DFT results

DFT-r2SCAN predicts that HfMnRhPt in No. 119 (remark: elastically unstable) has an elastic stiffness C11 of 310 GPa, an elastic stiffness C12 of 120 GPa, an elastic stiffness C13 of 135 GPa, an elastic stiffness C33 of 279 GPa, an elastic stiffness C44 of 75.6 GPa and an elastic stiffness C66 of -9.3 GPa.

DFT-r2SCAN gives Ba2ScO3F in No. 107 an elastic stiffness C11 of 171 GPa, an elastic stiffness C12 of 63.8 GPa, an elastic stiffness C13 of 60.1 GPa, an elastic stiffness C33 of 145 GPa, an elastic stiffness C44 of 35.0 GPa and an elastic stiffness C66 of 67.1 GPa.

DFT-r2SCAN predicts that LaCdB5O10 in No. 14 has an elastic stiffness C46 of 12.3 GPa.

DFT-r2SCAN predicts that Pd5Ge in No. 12 has an elastic stiffness C44 of 69.6 GPa, an elastic stiffness C55 of 51.3 GPa, an elastic stiffness C66 of 24.9 GPa, an elastic stiffness C15 of 29.1 GPa, an elastic stiffness C25 of 11.5 GPa and an elastic stiffness C35 of -37.9 GPa.

r2SCAN+U predicts that Ca2ZrMoO6 in No. 14 has an elastic stiffness C11 of 261 GPa, an elastic stiffness C12 of 146 GPa, an elastic stiffness C13 of 90.3 GPa, an elastic stiffness C22 of 300 GPa, an elastic stiffness C23 of 89.4 GPa and an elastic stiffness C33 of 322 GPa.

DFT-r2SCAN gives Mn5Si3-type Zr5Si3 an elastic stiffness C11 of 269 GPa, an elastic stiffness C12 of 93.2 GPa, an elastic stiffness C13 of 58.2 GPa, an elastic stiffness C33 of 246 GPa and an elastic stiffness C44 of 82.3 GPa.

DFT-r2SCAN gives RhInBi in No. 216 an elastic stiffness C11 of 146 GPa, an elastic stiffness C12 of 75.9 GPa and an elastic stiffness C44 of 25.2 GPa.

DFT-r2SCAN predicts that La8Ni2C in C2/m has an elastic stiffness C46 of 0.0 GPa.

r2SCAN+rVV10 gives Ba2LaInSe4 in No. 10 an elastic stiffness C11 of 67.0 GPa, an elastic stiffness C12 of 20.8 GPa, an elastic stiffness C13 of 32.8 GPa, an elastic stiffness C22 of 71.0 GPa, an elastic stiffness C23 of 32.8 GPa and an elastic stiffness C33 of 67.5 GPa.

r2SCAN+rVV10 gives C4H6N2O7SSr in No. 2 an elastic stiffness C45 of -0.9 GPa, an elastic stiffness C46 of 1.8 GPa and an elastic stiffness C56 of -0.3 GPa.

DFT-r2SCAN gives La2Mg17 in No. 166 an elastic stiffness C11 of 83.4 GPa, an elastic stiffness C12 of 22.2 GPa, an elastic stiffness C13 of 15.6 GPa, an elastic stiffness C33 of 87.9 GPa, an elastic stiffness C44 of 30.4 GPa and an elastic stiffness C14 of -1.6 GPa.

DFT-r2SCAN predicts that CaIr4Si3 in No. 123 has an elastic stiffness C11 of 314 GPa, an elastic stiffness C12 of 174 GPa, an elastic stiffness C13 of 104 GPa, an elastic stiffness C33 of 285 GPa, an elastic stiffness C44 of 67.3 GPa and an elastic stiffness C66 of 162 GPa.

DFT-r2SCAN gives Sc2Hf2N3 in No. 12 an elastic stiffness C11 of 330 GPa, an elastic stiffness C12 of 87.0 GPa, an elastic stiffness C13 of 129 GPa, an elastic stiffness C22 of 359 GPa, an elastic stiffness C23 of 92.2 GPa and an elastic stiffness C33 of 397 GPa.

DFT-r2SCAN predicts that FeAs4 in No. 12 has an elastic stiffness C46 of -7.1 GPa.

r2SCAN+U+rVV10 gives C12H20CoN2O12 in No. 2 an elastic stiffness C45 of -6.6 GPa, an elastic stiffness C46 of 3.6 GPa and an elastic stiffness C56 of -0.8 GPa.

r2SCAN+rVV10 predicts that BaIrSb2 in No. 63 has an elastic stiffness C44 of 30.7 GPa, an elastic stiffness C55 of 37.0 GPa and an elastic stiffness C66 of 31.2 GPa.

DFT-r2SCAN predicts that Ca3WN3 in No. 63 has an elastic stiffness C44 of 51.2 GPa, an elastic stiffness C55 of 53.8 GPa and an elastic stiffness C66 of 61.5 GPa.

DFT-r2SCAN gives Ca3LaNi8 in R3m an elastic stiffness C11 of 157 GPa, an elastic stiffness C12 of 75.5 GPa, an elastic stiffness C13 of 70.8 GPa, an elastic stiffness C33 of 161 GPa, an elastic stiffness C44 of 33.3 GPa and an elastic stiffness C14 of -8.1 GPa.

r2SCAN+rVV10 gives Sn4AsTe2S in P2/m an elastic stiffness C11 of 87.9 GPa, an elastic stiffness C12 of 36.4 GPa, an elastic stiffness C13 of 43.1 GPa, an elastic stiffness C22 of 89.7 GPa, an elastic stiffness C23 of 45.8 GPa and an elastic stiffness C33 of 79.8 GPa.

DFT-r2SCAN gives Na5SiP3 in No. 14 an elastic stiffness C44 of 20.8 GPa, an elastic stiffness C55 of 19.8 GPa, an elastic stiffness C66 of 25.0 GPa, an elastic stiffness C15 of 2.5 GPa, an elastic stiffness C25 of -1.2 GPa and an elastic stiffness C35 of -10.1 GPa.

DFT-r2SCAN predicts that Ag4TeSe2 in No. 1 has an elastic stiffness C45 of 3.4 GPa, an elastic stiffness C46 of 0.5 GPa and an elastic stiffness C56 of -0.8 GPa.

DFT-r2SCAN gives Na2Sn(C2O4)2 in C2/c an elastic stiffness C11 of 67.2 GPa, an elastic stiffness C12 of 21.9 GPa, an elastic stiffness C13 of 17.9 GPa, an elastic stiffness C22 of 35.4 GPa, an elastic stiffness C23 of 17.5 GPa and an elastic stiffness C33 of 46.1 GPa.

DFT-r2SCAN gives Ca4IrZn in C2/c an elastic stiffness C44 of 11.2 GPa, an elastic stiffness C55 of 10.5 GPa, an elastic stiffness C66 of 4.8 GPa, an elastic stiffness C15 of 7.5 GPa, an elastic stiffness C25 of 3.2 GPa and an elastic stiffness C35 of -5.1 GPa.

r2SCAN+U predicts that SrV2(P2O7)2 in P-1 has an elastic stiffness C45 of 10.4 GPa, an elastic stiffness C46 of 9.6 GPa and an elastic stiffness C56 of 12.3 GPa.

DFT-r2SCAN predicts that Ag2MoTe4O12 in C2/c has an elastic stiffness C11 of 89.6 GPa, an elastic stiffness C12 of 41.3 GPa, an elastic stiffness C13 of 28.0 GPa, an elastic stiffness C22 of 57.3 GPa, an elastic stiffness C23 of 22.2 GPa and an elastic stiffness C33 of 59.2 GPa.

DFT-r2SCAN gives Ti4Ta2Nb2W in No. 2 an elastic stiffness C24 of 0.9 GPa, an elastic stiffness C25 of -4.5 GPa, an elastic stiffness C26 of -0.4 GPa, an elastic stiffness C34 of 3.7 GPa, an elastic stiffness C35 of 2.2 GPa and an elastic stiffness C36 of -0.9 GPa.

r2SCAN+rVV10 predicts that Sr2CaLaS4 in No. 10 has an elastic stiffness C46 of 17.7 GPa.

r2SCAN+U gives Sr3Fe3SbSi2O14 in No. 150 an elastic stiffness C11 of 133 GPa, an elastic stiffness C12 of 81.2 GPa, an elastic stiffness C13 of 76.4 GPa, an elastic stiffness C33 of 196 GPa, an elastic stiffness C44 of 41.7 GPa and an elastic stiffness C14 of -8.8 GPa.

DFT-r2SCAN predicts that LaY2Rh9 in R-3m has an elastic stiffness C11 of 270 GPa, an elastic stiffness C12 of 141 GPa, an elastic stiffness C13 of 113 GPa, an elastic stiffness C33 of 296 GPa, an elastic stiffness C44 of 34.4 GPa and an elastic stiffness C14 of 20.3 GPa.

r2SCAN+rVV10 gives C7H7KO6S in No. 2 an elastic stiffness C45 of 3.5 GPa, an elastic stiffness C46 of -2.0 GPa and an elastic stiffness C56 of -1.6 GPa.

r2SCAN+rVV10 predicts that chromium trioxide (CrO3) in No. 62 has an elastic stiffness C44 of 9.8 GPa, an elastic stiffness C55 of 23.0 GPa and an elastic stiffness C66 of 14.1 GPa.

DFT-r2SCAN predicts that ordered TiIn0.2Ga0.8 in No. 123 has an elastic stiffness C11 of 210 GPa, an elastic stiffness C12 of 63.9 GPa, an elastic stiffness C13 of 90.7 GPa, an elastic stiffness C33 of 185 GPa, an elastic stiffness C44 of 106 GPa and an elastic stiffness C66 of 50.0 GPa.